* Lu2Fe9B in P6/mmm: r²SCAN net moment 1.68 μB per atom
* YWO4 in No. 65: r²SCAN+U energy of formation -2.91 eV per atom
* Cs2SiF6 in Fm-3m: diffusion Monte Carlo on cohesion (with LDA's fixed nodes) cohesive energy by diffusion Monte Carlo 4.72 eV per atom
* MnCoNi2Be2 in No. 99: r²SCAN volume 9.7 Å³ per atom
* Co2NiIr3(0001) surface in No. 189: r²SCAN surface energy 2.27 J/m²
* SnWSe5 in No. 1: r²SCAN+rVV10 volume 26.6 Å³ per atom
* TiTaMn2Ge2 in No. 189, double counting: fixed, bands: r2scan, kelvin: 600: r²SCAN+DMFT at 600 K with a fixed double counting magnetic ions' share of the states at the poorer edge of the gap by DMFT, taken as 0 if there is no gap or a wide band sets it 0.00 %
* Ba5Zr2P3 in Pc: r²SCAN energy of formation -0.92 eV per atom
* V2CrFe3Si2 in Pn-3m, (211) surface: r²SCAN surface energy 2.73 J/m²
* Ca4HfAs4 in No. 12: r²SCAN volume 26.0 Å³ per atom
* LaGaWO6 in No. 14: r²SCAN net moment 0.00 μB per atom
* Nb2MoTe4 in No. 139: r²SCAN+rVV10 density 7.85 g/cm³, energy above competing phases 288 meV/atom, cohesive energy 4.41 eV/atom, states at Fermi level 0.54 per eV per atom
* AuInMoS4 in Pc: r²SCAN+rVV10 net moment 0.00 μB per atom
* CaAlC2 in No. 2: r²SCAN+rVV10 energy of formation -0.17 eV per atom
* Mn2F5 in No. 15: r²SCAN+U+rVV10 net moment 0.00 μB per atom
* Pt2Se in No. 11: r²SCAN+rVV10 density 14.31 g/cm³, energy above competing phases 81 meV/atom, cohesive energy 5.17 eV/atom, states at Fermi level 0.76 per eV per atom
* Ba3Ta4TcO15 in No. 127: r²SCAN largest atomic moment 1.48 μB, magnetisation 0.00 T, lead of parallel spins over the best other order -344 meV per magnetic atom
* Zn2GeN2 in No. 1: r²SCAN net moment 0.00 μB per atom
* Mn2FeSe3 in No. 129, double counting: fixed, bands: pbesol, kelvin: 600: PBEsol+DMFT at 600 K with a fixed double counting magnetic ions' share of the states at the poorer edge of the gap by DMFT, taken as 0 if there is no gap or a wide band sets it 0.00 %, mean lasting moment of the Mn atoms by DMFT 4.44 μB
* LaCu3AlTc3O12 in No. 13: r²SCAN+U largest atomic moment 1.54 μB, magnetisation 0.00 T, lead of parallel spins over the best other order -174 meV per magnetic atom
* Ir3BSb in No. 2: r²SCAN+rVV10 energy of formation -0.15 eV per atom
* SnGeAs2 in I-42d: r²SCAN volume 25.6 Å³ per atom
* Bi2GaSnTe6 in No. 164: r²SCAN+rVV10 volume 33.2 Å³ per atom
* Ni2SnO5 in No. 15: r²SCAN+U+rVV10 energy of formation -1.31 eV per atom
* CuZn2O3 in No. 131: r²SCAN net moment 0.00 μB per atom
* MnCo2Ir in No. 123: r²SCAN net moment 2.17 μB per atom
* perovskite CdVO3: r²SCAN+U largest atomic moment 0.79 μB, magnetisation 0.00 T, lead of parallel spins over the best other order -19 meV per magnetic atom
* Mo2CoNiPt3 in Pmmn: r²SCAN density 15.21 g/cm³, energy above competing phases 81 meV/atom, cohesive energy 5.57 eV/atom, states at Fermi level 0.80 per eV per atom
* Fe2Co13 in P-1: the RPA on the volume (on r²SCAN's orbitals) volume by the RPA 11.15 Å³ per atom
* BaY2WTe6 in No. 2: r²SCAN density 5.70 g/cm³, energy above competing phases 77 meV/atom, cohesive energy 4.44 eV/atom, states at Fermi level 0.06 per eV per atom
* LiSr2IO6 in No. 225: r²SCAN energy of formation -2.02 eV per atom
* MgBeC in No. 129: diffusion Monte Carlo on cohesion (with LDA's fixed nodes) cohesive energy by diffusion Monte Carlo 4.09 eV per atom